DFT results

Formula & Symmetry & System & Theory & Surface energy [J/m^2] \\
\hline
Ba8AuBi5 & I-4 & (001) surface & r2SCAN+rVV10 & 0.6 \\
SrGa2Te4 & Cccm & (131) surface & r2SCAN & 0.3 \\